transition-state theory on HSE06-D3(BJ)//r2SCAN+rVV10 gives MoO2Cl2 adsorbed on a full inhibitor layer of methanesulfonic acid (bound by MeSO3H + NH2* → CH3SO3* + NH3; 3.4 per nm²), less one molecule per cell, on a-Si3N4 with 4.3 NH2/nm² and 4.3 NH/nm² (1.16 nm² cell) (remark: not checked against measurements; one patch of a glass that a learned potential made; the slab has a lower form; with estimated vibrations) an Arrhenius activation energy of molecular desorption at 400 °C of 1.24 eV, a log10 of the molecular desorption rate constant in s⁻¹ at 250 °C of 6.2, a log10 of the molecular desorption rate constant in s⁻¹ at 400 °C of 8.9 and a log10 of the molecular desorption rate constant in s⁻¹ at 550 °C of 10.6.